reaction Ir(EtCp)(cod)* → Ir(EtCp)* + cod* on Ir(111) precovered with 5.0 O per nm², 1.61 nm² cell, cod: 1,5-cyclooctadiene
functional: harmonic transition-state theory on optB88-vdW//rev-vdW-DF2
remark: the same calculation in rev-vdW-DF2 missed its lab check on clean surfaces' barriers; the barrier may be too high, as the path starts above the reactants' lowest state; DFT didn't follow the whole path; may be too fast, as any rise to the separated fragments isn't counted
log10 of the rate constant of the forward reaction in s⁻¹ at 200 °C: -4.0
log10 of the rate constant of the forward reaction in s⁻¹ at 300 °C: -1.0
log10 of the rate constant of the forward reaction in s⁻¹ at 400 °C: 1.1

the reaction CH3CO* + O* → CH2CO* + OH* on Ru(10-15)
functional: harmonic transition-state theory on optB88-vdW//rev-vdW-DF2
remark: the same calculation in rev-vdW-DF2 missed its lab check on barriers
log10 of the forward reaction rate per site in s⁻¹ at unit coverages and 200 °C: 0.2
log10 of the forward reaction rate per site in s⁻¹ at unit coverages and 300 °C: 2.3
log10 of the forward reaction rate per site in s⁻¹ at unit coverages and 400 °C: 3.7
log10 of the reverse reaction rate per site in s⁻¹ at unit coverages and 300 °C: 4.0

formation of AlCl* and N(CH₃)₂* from Al(N(CH₃)₂)Cl* on the Al-terminated (110) facet of γ-phase TiAl
functional: harmonic transition-state theory on RPBE//rev-vdW-DF2
log10 of the rate constant of the forward reaction in s⁻¹ at 200 °C: 4.6
log10 of the rate constant of the forward reaction in s⁻¹ at 300 °C: 6.2
log10 of the rate constant of the forward reaction in s⁻¹ at 400 °C: 7.2
log10 of the reverse reaction rate per site in s⁻¹ at unit coverages and 300 °C: 9.4

the reaction Ti(N(CH3)2)2(NH2)* → Ti(N(CH3)2)(NH2)* + N(CH3)2* on N/Ti-terminated TiN(100)
functional: harmonic transition-state theory on r2SCAN+rVV10//rev-vdW-DF2
remark: the same calculation in rev-vdW-DF2 missed its lab check on barriers
log10 of the rate constant of the forward reaction in s⁻¹ at 200 °C: -2.7
log10 of the rate constant of the forward reaction in s⁻¹ at 300 °C: -0.1
log10 of the rate constant of the forward reaction in s⁻¹ at 400 °C: 1.8
log10 of the reverse reaction rate per site in s⁻¹ at unit coverages and 300 °C: 5.7

H loss from adsorbed CH₃OH to give CH₃O* and H* on Mo(110) after preadsorption of 2.3 C5H5 per nm², lateral cell area: 1.75 nm²
functional: harmonic transition-state theory on rev-vdW-DF2
remark: this method missed its lab check on clean surfaces' barriers; the barrier may be too high, as the path starts above the reactants' lowest state
log10 of the rate constant of the forward reaction in s⁻¹ at 200 °C: 10.4
log10 of the rate constant of the forward reaction in s⁻¹ at 300 °C: 10.9
log10 of the rate constant of the forward reaction in s⁻¹ at 400 °C: 11.3
log10 of the reverse reaction rate per site in s⁻¹ at unit coverages and 300 °C: -3.2

N₂H₄* dissociation to 2 NH₂* on Rh(111) pre-covered with 4.0 Cl atoms/nm², lateral cell area: 1.01 nm²
functional: harmonic transition-state theory on r2SCAN+rVV10//rev-vdW-DF2
remark: the same calculation in rev-vdW-DF2 missed its lab check on clean surfaces' barriers; the slab's lower magnetic state isn't used
log10 of the rate constant of the forward reaction in s⁻¹ at 200 °C: 8.0
log10 of the rate constant of the forward reaction in s⁻¹ at 300 °C: 9.0
log10 of the rate constant of the forward reaction in s⁻¹ at 400 °C: 9.6
log10 of the reverse reaction rate per site in s⁻¹ at unit coverages and 300 °C: -1.3

CH₂NH₂(ads) → CH₂NH(ads) + H(ads) on CoSi₂(110) with mixed Co/Si termination
functional: harmonic transition-state theory on optB88-vdW//rev-vdW-DF2
remark: the same calculation in rev-vdW-DF2 missed its lab check on barriers
log10 of the rate constant of the forward reaction in s⁻¹ at 200 °C: 6.2
log10 of the rate constant of the forward reaction in s⁻¹ at 300 °C: 7.4
log10 of the rate constant of the forward reaction in s⁻¹ at 400 °C: 8.3
log10 of the reverse reaction rate per site in s⁻¹ at unit coverages and 300 °C: 5.4

the reaction Al(Me-amd)(CH3)* → Al(CH3)* + Me-amd* on Al/Sc-terminated Al3Sc(111), Me-amd: N,N'-dimethylacetamidinate
functional: harmonic transition-state theory on rev-vdW-DF2
remark: this method missed its lab check on barriers; DFT didn't follow the whole path
log10 of the rate constant of the forward reaction in s⁻¹ at 200 °C: 8.1
log10 of the rate constant of the forward reaction in s⁻¹ at 300 °C: 8.7
log10 of the rate constant of the forward reaction in s⁻¹ at 400 °C: 9.2
log10 of the reverse reaction rate per site in s⁻¹ at unit coverages and 300 °C: 9.5

W(CH₃)F₅ + H → WF₅ + CH₄ reaction with all species adsorbed on W(110)
functional: harmonic transition-state theory on r2SCAN+rVV10//rev-vdW-DF2
remark: the same calculation in rev-vdW-DF2 missed its lab check on barriers; only an estimate, as no saddle converged
log10 of the forward reaction rate per site in s⁻¹ at unit coverages and 200 °C: 12.6
log10 of the forward reaction rate per site in s⁻¹ at unit coverages and 300 °C: 12.8
log10 of the forward reaction rate per site in s⁻¹ at unit coverages and 400 °C: 13.0
log10 of the reverse reaction rate per site in s⁻¹ at unit coverages and 300 °C: 5.3